Simulation summary

HSE06 hybrid DFT gives an Ag atom occupying a Nb lattice site in ferroelectric lithium niobate (chemical potentials referenced to the elemental phases) (remark: a hybrid suits this metal reservoir poorly; not checked against measurements) a formation energy with the Fermi level at midgap of 11.86 eV, a stable charge state q at midgap EF of -3 e, a formation energy E_f of the defect with charge +5 for a Fermi level at the top of the valence band of 7.93 eV, a formation energy E_f of the defect with charge +4 for a Fermi level at the top of the valence band of 8.43 eV, a formation energy E_f of the defect with charge +3 for a Fermi level at the top of the valence band of 9.42 eV and a formation energy E_f of the defect with charge 0 for a Fermi level at the top of the valence band of 13.93 eV. r2SCAN with HSE06 band edges gives a Co atom occupying an Y lattice site in YAG (YAG) (space group Ia-3d) (chemical potentials referenced to the elemental phases) (remark: not checked against measurements) a formation energy with the Fermi level at midgap of 7.89 eV and a stable charge state q at midgap EF of -1 e. r2SCAN with HSE06 band edges predicts that Gd on Hf's site in HfSiO4 (space group I41/amd) (with the pure elements as reservoirs) (remark: the guest's 4f shell is frozen; not checked against measurements) has a formation energy with the Fermi level at midgap of 0.73 eV and a stable charge state q at midgap EF of -1 e. HSE06 hybrid DFT gives Si at an interstitial site in α-tin monoxide (chemical potentials referenced to the elemental phases) (remark: an unsure finite-size correction; a lower state may be missing; not checked against measurements) a formation energy with the Fermi level at midgap of 1.40 eV, a stable charge state q at midgap EF of 2 e and a formation energy E_f of the defect with charge +2 for a Fermi level at the top of the valence band of 1.07 eV. HSE06 hybrid DFT gives O at an interstitial site in Ge4Se3S (space group P-1) (ordered alloy, chemical potentials referenced to the elemental phases) (remark: a lower state may be missing; not checked against measurements) a formation energy with the Fermi level at midgap of -1.25 eV, a stable charge state q at midgap EF of 0.00 e, a formation energy E_f of the defect with charge 0 for a Fermi level at the top of the valence band of -1.25 eV and a formation energy E_f of the defect with charge -2 for a Fermi level at the top of the valence band of 0.85 eV. HSE06 hybrid DFT gives a B atom occupying an Al lattice site in InAl3As4 (space group P-43m) (ordered alloy, chemical potentials referenced to the elemental phases) (remark: not checked against measurements) a formation energy with the Fermi level at midgap of 2.37 eV, a stable charge state q at midgap EF of 0.00 e and a formation energy E_f of the defect with charge 0 for a Fermi level at the top of the valence band of 2.37 eV. rev-vdW-DF2 with HSE06 band edges predicts that a Be atom occupying a Ta lattice site in ferroelectric lithium tantalate (chemical potentials referenced to the elemental phases) (remark: not checked against measurements) has a formation energy with the Fermi level at midgap of 5.93 eV and a stable charge state q at midgap EF of -3 e. r2SCAN+rVV10 with HSE06 band edges gives a Si atom occupying a S lattice site in Ge4SeS3 (space group P-1) (chemically ordered alloy, 2i position bonded to 3 germanium atoms at 2.44 Å on average, referenced to the pure elemental phases) (remark: not checked against measurements) a formation energy with the Fermi level at midgap of 2.37 eV and a stable charge state q at midgap EF of -2 e. r2SCAN with HSE06 band edges gives Si on Al's site in InAlP2 (space group P-4m2) (with the pure elements as reservoirs) (remark: not checked against measurements) a formation energy with the Fermi level at midgap of 1.40 eV and a stable charge state q at midgap EF of 1 e. HSE06 hybrid DFT gives Ni at an interstitial site in cubic scandium oxide (space group Ia-3) (chemical potentials referenced to the elemental phases) (remark: a lower state may be missing; a hybrid suits this metal reservoir poorly; not checked against measurements) a formation energy with the Fermi level at midgap of 1.86 eV, a stable charge state q at midgap EF of 2 e, a formation energy E_f of the defect with charge +4 for a Fermi level at the top of the valence band of -4.48 eV, a formation energy E_f of the defect with charge +3 for a Fermi level at the top of the valence band of -4.25 eV, a formation energy E_f of the defect with charge +2 for a Fermi level at the top of the valence band of -3.85 eV and a formation energy E_f of the defect with charge +1 for a Fermi level at the top of the valence band of -0.62 eV. HSE06 hybrid DFT predicts that Pb on Ga's site in Ga3AlP4 (space group P-43m) (an ordered alloy, with the pure elements as reservoirs) (remark: not checked against measurements) has a formation energy with the Fermi level at midgap of 2.21 eV, a stable charge state q at midgap EF of 1 e, a formation energy E_f of the defect with charge +1 for a Fermi level at the top of the valence band of 1.06 eV, a formation energy E_f of the defect with charge 0 for a Fermi level at the top of the valence band of 2.76 eV and a formation energy E_f of the defect with charge -1 for a Fermi level at the top of the valence band of 4.80 eV.